1. Ir₂Si₂Sm₃ [Cmcm, #63], neutral iridium vacancy, 4c position, (x, y, z) = (0, 0.32, 0.25), iridium-rich environment: r2SCAN meta-GGA defect formation energy without geometry optimisation 2.66 eV, change in the non-4f part of the net moment 0.0 μB
2. O₈SeTe₃ [P-1, #2], sulfur substituting for oxygen, Wyckoff position 2i (0.32, 0.36, 0.07), at the chemical potential limit that most favours the defect: r2SCAN+rVV10 with HSE06 band edges (remark: further charges may be stable) E_form at the VBM (q = +4) -1.35 eV, E_form at the VBM (q = +3) -0.16 eV, E_form at the VBM (q = +2) 1.15 eV, E_form at the VBM (q = 0) 3.56 eV, E_form at the VBM (q = -1) 6.42 eV, E_form at the VBM (q = -2) 8.78 eV
3. InPd [Pm-3m, #221], interchange of one In atom and one Pd atom, charge: 0: r2SCAN meta-GGA formation energy of a pair of neighbouring anti-site defects 1.36 eV
4. alpha-tin monoxide [P4/nmm, #129], dilute limit of Cu doping: r2SCAN+rVV10 (remark: it replaces Sn) solution enthalpy at the solid solubility limit 1.82 eV, ΔV -2.0 Å³ per solute atom, impurity moment μ_imp 0.6 μB